Calculations on Si1 Te4 Tl2 Zn1 (I$\bar{4}$2m, No. 121) with WC yield a calculated maximum gap around the Fermi energy of 0.422 eV and a calculated HOMO-LUMO energy gap ΔE$_{HL}$ of 0.422 eV.

With MS-B86bl, we obtain for Ga2 In3 Mg4 (001) (C2/m, No. 12) (8.9 Å thick layer) (remark: doubtful) an electronic DOS in a window of about ±0.2 eV centered on the Fermi energy of 0.528 states/eV per atom.

Calculations on a neutral Ir-on-Li antisite (site 2 of 2) in Li3IrO4 (P-1) (32-atom cell) with MGGAC yield a net magnetic moment of the simulation cell (spin only) of 0.000 μB and a largest local magnetic moment (spin contribution) of 1.109 μB.

With DFT (r2SCAN), we obtain for V$_{Cu}^{×}$ (next to 7 Au, 4 Cu and 1 Pt) in Au5 Cu6 Pt1 (Immm, No. 71) (36-atom host supercell, chemical potentials taken from the elemental phases) a formation energy of 0.58 eV.

Calculations on O$_{N}$ (site 2 of 2) in Al2 C3 N3 Ti8 (P$\bar{3}$m1, No. 164) (doped with 11.1% oxygen) with mBEEF yield an electronic DOS in a window of about ±0.4 eV centered on the Fermi energy of 0.327 states/eV per atom.

Calculations on Pb$_{Sb}$ in Ca5 Sb3 (P6$_3$/mcm, No. 193) (1 of 12 replaced) with DFT (r2SCAN) yield an a of 9.087 Å, a cell length c of 6.981 Å, a ⟨d⟩ from the doped site to its 11 NNs of 3.473 Å and a relative variation of the volume per atom of 0.668 %.

Calculations on Si$_{In}$ in damiaoite (PtIn$_2$) (1 of 16 replaced) with SG4 yield an energy of substitution of 0.20 eV.

With DFT (PBEsol), we obtain for Al2 Ni1 (Fm$\bar{3}$m, No. 225) an electronic DOS in a window of about ±0.4 eV centered on the Fermi energy of 0.449 states/eV per atom.